{"compound": "hcp Al", "space_group": "P63/mmc", "method": "LDA", "D(E) averaged from about 0.2 eV below to about 0.2 eV above EF [states/eV per atom]": 0.404, "mean Fermi velocity ⟨vF⟩ [10⁵ m/s]": 14.85}
{"compound": "sudovikovite (PtSe2)", "method": "vdW-DF-C09", "remark": "doubtful", "D(E) averaged from about 0.2 eV below to about 0.2 eV above EF [states/eV per atom]": 0.231, "mean Fermi velocity ⟨vF⟩ [10⁵ m/s]": 3.937}
{"compound": "rock-salt CrN", "space_group": "Fm-3m", "method": "revPBE", "remark": "not the ground state; doubtful", "D(E) averaged from about 0.2 eV below to about 0.2 eV above EF [states/eV per atom]": 1.104}
{"compound": "V2Ta2CN3", "space_group": "P3m1", "method": "SCAN", "D(E) averaged from about 0.2 eV below to about 0.2 eV above EF [states/eV per atom]": 0.367}
{"compound": "ZnCr4SiC2", "space_group": "P-6m2", "system": "under biaxial strain of +0.8% in the (0001) plane", "method": "PBEsol", "D(E) averaged from about 0.2 eV below to about 0.2 eV above EF [states/eV per atom]": 0.705, "E_strain [meV/atom]": 1.151, "mean in-plane stress σ∥ (positive = tensile) [GPa]": 2.767}
{"compound": "Hf2Ti3B2C3", "space_group": "Cm", "system": "+0.5% biaxial strain in the (010) plane", "method": "LDA", "D(E) averaged from about 0.2 eV below to about 0.2 eV above EF [states/eV per atom]": 0.310}
{"compound": "MgAl2", "space_group": "I4/mmm", "system": "at 4 GPa", "method": "revPBE", "D(E) averaged from about 0.2 eV below to about 0.2 eV above EF [states/eV per atom]": 0.405, "mean Fermi velocity ⟨vF⟩ [10⁵ m/s]": 10.34}
{"compound": "fluorite-type In2Au", "method": "rSCAN", "D(E) averaged from about 0.2 eV below to about 0.2 eV above EF [states/eV per atom]": 0.337}
{"compound": "CrWSi4", "space_group": "Cmmm", "system": "under biaxial strain of -0.8% in the (001) plane", "method": "r2SCAN", "D(E) averaged from about 0.2 eV below to about 0.2 eV above EF [states/eV per atom]": 0.074}
{"compound": "TaNbSe3", "space_group": "P21/m", "system": "at 2 GPa", "method": "PBE", "D(E) averaged from about 0.2 eV below to about 0.2 eV above EF [states/eV per atom]": 0.431}
{"compound": "NiPtFeMn", "space_group": "Pmmm", "system": "(010)-plane biaxial strain: +3%, cell clamped out of plane", "method": "PBEsol", "remark": "not the ground state", "D(E) averaged from about 0.2 eV below to about 0.2 eV above EF [states/eV per atom]": 1.316, "spin polarization P close to the Fermi level [%]": 7.80, "maximum local spin moment [μB]": 3.003, "mean in-plane stress σ∥ (positive = tensile) [GPa]": 9.517}
{"compound": "NiPtMn", "space_group": "P3m1", "method": "PBEsol", "remark": "not the ground state; doubtful", "D(E) averaged from about 0.2 eV below to about 0.2 eV above EF [states/eV per atom]": 1.186}
{"compound": "SnTi6Sb", "space_group": "P-6m2", "system": "at a pressure of 7.5 GPa", "method": "LDA", "D(E) averaged from about 0.2 eV below to about 0.2 eV above EF [states/eV per atom]": 1.170}
{"compound": "Ga2FeNiSm", "space_group": "I-4m2", "system": "in the unit cell of SmNiFeSn2", "method": "PBEsol", "D(E) averaged from about 0.2 eV below to about 0.2 eV above EF [states/eV per atom]": 2.692, "spin polarization P close to the Fermi level [%]": 60.19, "maximum local spin moment [μB]": 5.424}
{"compound": "WRuO5", "space_group": "I4mm", "system": "at a pressure of 6 GPa", "method": "rSCAN", "D(E) averaged from about 0.2 eV below to about 0.2 eV above EF [states/eV per atom]": 0.367, "spin polarization P close to the Fermi level [%]": -42.34, "maximum local spin moment [μB]": 0.880}
{"compound": "YReOs2Si2", "space_group": "Cmmm", "system": "at 4.5 GPa", "method": "LDA", "D(E) averaged from about 0.2 eV below to about 0.2 eV above EF [states/eV per atom]": 0.703}
{"compound": "Cu4TlS3", "space_group": "P4/mmm", "method": "TPSS", "D(E) averaged from about 0.2 eV below to about 0.2 eV above EF [states/eV per atom]": 0.468}
{"compound": "Zr2Pb2N3Br3", "space_group": "Pmm2", "method": "PBE", "D(E) averaged from about 0.2 eV below to about 0.2 eV above EF [states/eV per atom]": 0.419}
{"compound": "Ti2Ru4AgAl3", "space_group": "P4mm", "method": "PBEsol", "remark": "doubtful: the k-mesh, or the interpolation on it, may be too coarse", "D(E) averaged from about 0.2 eV below to about 0.2 eV above EF [states/eV per atom]": 0.469}
{"compound": "AlTi", "space_group": "P-6m2", "system": "under biaxial strain of +1% in the (0001) plane", "method": "PBE", "D(E) averaged from about 0.2 eV below to about 0.2 eV above EF [states/eV per atom]": 1.327, "mean Fermi velocity ⟨vF⟩ [10⁵ m/s]": 2.845, "E_strain [meV/atom]": 1.488, "mean in-plane stress σ∥ (positive = tensile) [GPa]": 1.829}
{"compound": "Ta2TiVC4", "space_group": "C2/m", "system": "+1% uniaxial strain along [010]", "method": "PBEsol", "D(E) averaged from about 0.2 eV below to about 0.2 eV above EF [states/eV per atom]": 0.413, "E_strain [meV/atom]": 1.560, "uniaxial stress (tension positive) [GPa]": 5.000}
{"compound": "Rh3W", "space_group": "P63/mmc", "method": "LDA", "D(E) averaged from about 0.2 eV below to about 0.2 eV above EF [states/eV per atom]": 0.776}
{"compound": "Ti4TeSe3", "space_group": "P-6m2", "system": "in the unit cell of Ti4TeS3", "method": "r2SCAN", "D(E) averaged from about 0.2 eV below to about 0.2 eV above EF [states/eV per atom]": 0.521}
{"compound": "TiSTe", "system": "nanosheet", "method": "PBE", "D(E) averaged from about 0.2 eV below to about 0.2 eV above EF [states/eV per atom]": 0.296}